DFT results

Calculations on the NiSn (10-11) surface (P6/mmm, No. 191) (film 8.3 angstroms in thickness) with HISS yield a density of states within about 0.2 eV of the Fermi level of 0.459 states/eV per atom.
With PBEsol, we obtain for the Cr₅Rh (110) surface (P4/mmm, No. 123) (film 8.0 angstroms in thickness) (remark: doubtful) a density of states within about 0.2 eV of the Fermi level of 1.143 states/eV per atom, a spin polarisation near the Fermi level of 21.38 % and a largest spin moment on one atom of 1.829 μB.